Crystal & Symmetry & Case & Theory & Remark & Result \\
\hline
Zr4IrPt & P4/mcc & - & DFT-HSE06 & doubtful: it includes the strain energy of another functional's geometry & E_form -0.80 eV/atom \\
CrNiN2 & I-42d, tetragonal & - & DFT-PBEsol & doubtful & V/N 9.8 Å³ per atom \\
MnFe5Ni6 & P4/mmm, tetragonal & Pt substituting for Ni (site 2 of 3), doped with 16.7% platinum & DFT-PBEsol & - & DOS within ~0.4 eV of E_F 0.927 states/eV per atom; electron spin polarization in an energy window around E_F -14.61 %; cell spin magnetic moment 17.99 μ_B; maximum local spin moment 2.660 μ_B \\
KAg2PSe4 & I-42m, tetragonal & (1 0 0) face, film 13.7 angstroms in thickness & DFT-PBEsol & - & γ_surf 0.16 J m-2 \\
SrCa3Zn2 & P4/mmm & (101) surface, 14.3 Å film & DFT-r2SCAN & doubtful & DOS within ~0.2 eV of E_F 0.962 states/eV per atom \\
Mn3PtNi4 & Cmmm, orthorhombic & - & DFT-r2SCAN & - & E_form -0.27 eV/atom \\
W3Mo5 & Im-3m, cubic & Pb substituting for Mo (next to 8 Mo), site fraction 1/20 & DFT-r2SCAN & - & substitutional energy 2.25 eV \\
Ni7Al & I4/mmm, tetragonal & - & DFT-r2SCAN & - & DOS within ~0.2 eV of E_F 0.959 states/eV per atom; electron spin polarization in an energy window around E_F -59.33 %; maximum local spin moment 0.753 μ_B \\
Ba2MgF6 & P-3m1, trigonal & - & r2SCAN+SOC & - & effective mass of electrons 0.87 mₑ \\
K2MgSnTe4 & I-42m, tetragonal & - & SevenNet-l3i5 (machine-learned potential) & - & V/N 35.6 Å³ per atom \\
CdZnTe2 & R3m, rhombohedral & - & optB88-vdW+U & - & calculated maximum bandgap in the neighbourhood of the Fermi energy 0.684 eV; calculated energy gap between occupied and unoccupied states 0.684 eV \\
MgIrRhAl & F-43m, cubic & neutral Ir antisite on the Mg site, cell size N_atoms = 32 & r2SCAN-L & - & DOS within ~0.4 eV of E_F 0.372 states/eV per atom \\
LaPd2Ga & R-3m & (11-20) surface, 4.4 Å film & r2SCAN+SOC & - & DOS within ~0.2 eV of E_F 0.389 states/eV per atom \\
Zr4CuAs & P4/mcc, tetragonal & (1 0 1) face, film 8.3 angstroms in thickness & DFT-PBEsol & - & DOS within ~0.2 eV of E_F 1.101 states/eV per atom \\
InAl4P5 & I-4m2, tetragonal & neutral In vacancy, cell size N_atoms = 50 & DFT-PBEsol & - & cell spin magnetic moment 1 μ_B; maximum local spin moment 0.106 μ_B \\
In4AlP4As & I-4m2, tetragonal & Zn substituting for Al, site fraction 1/5 & optB86b-vdW & doubtful: it includes the strain energy of another functional's geometry & substitutional energy 1.29 eV \\
Co2HfSi2 & I4/mmm, tetragonal & As substituting for Co, site fraction 1/10 & DFT-r2SCAN & - & lattice parameter along the a axis 3.702 angstrom; cell parameter along the c axis 9.718 angstrom; mean dopant-site bond length (CN = 4) 2.411 angstrom; relative change in mean atomic volume 1.942 % \\
Sr2CaIr & Pnma, orthorhombic & neutral Ir vacancy, cell size N_atoms = 32 & DFT (LDA) & - & DOS within ~0.4 eV of E_F 0.588 states/eV per atom \\
La5Au & P4/mmm, tetragonal & (1 1 0) face, film 7.9 angstroms in thickness & DFT-PBEsol & - & γ_surf 0.81 J m-2 \\
BaAg2VSe3S & P1 & - & DFT-PBEsol & - & V/N 24.4 Å³ per atom \\
α-W & - & Zr substitutional, site fraction 1/32 & DFT-HSE06 & - & DOS within ~0.4 eV of E_F 0.294 states/eV per atom \\
V2AlN & R-3m, rhombohedral & neutral Al vacancy, cell size N_atoms = 28 & HSEsol & - & DOS within ~0.4 eV of E_F 0.637 states/eV per atom \\
LaBrI2 & - & Se substituting for Br in a sheet, site fraction 1/8 & SCAN+rVV10 & - & cell spin magnetic moment 1 μ_B \\
YHOS & P21/m, monoclinic & (0 1 0) face, film 5.8 angstroms in thickness & r2SCAN+D3(BJ)-ATM & - & IP 4.99 eV \\
Ir4RhAl5 & P4/mmm, tetragonal & - & DFT (LDA) & doubtful: it includes the strain energy of another functional's geometry & E_form -0.99 eV/atom \\
Ge8SSe6Te & P1, triclinic & Ag substituting for Ge (site 4 of 8), site fraction 1/24 & DFT-PBEsol & - & calculated energy gap between occupied and unoccupied states 0.000 eV \\
Hg3TeSe2 & Pm, monoclinic & - & DFT-PBEsol & - & calculated energy band gap 0.00 eV \\
MgNb2Ir3 & P4/mmm, tetragonal & - & DFT-r2SCAN & - & DOS within ~0.2 eV of E_F 0.768 states/eV per atom \\
CuBC4N4 & P-43m, cubic & Hf substituting for Cu, site fraction 1/4 & DFT (LDA) & - & cell spin magnetic moment 1 μ_B; maximum local spin moment 0.379 μ_B \\
MgHgTe2 & P-4m2 & neutral Te vacancy, 32-atom cell & DFT-PBEsol & - & calculated maximum bandgap in the neighbourhood of the Fermi energy 0.949 eV; calculated energy gap between occupied and unoccupied states 0.949 eV \\
PbTiO3 & P21/m, monoclinic & - & DFT (LDA) & - & effective mass of electrons 0.83 mₑ \\
Cr2PdTe6 & P-31m, trigonal & - & MS-B86bl & - & DOS within ~0.2 eV of E_F 0.379 states/eV per atom; electron spin polarization in an energy window around E_F 15.96 %; maximum local spin moment 2.974 μ_B \\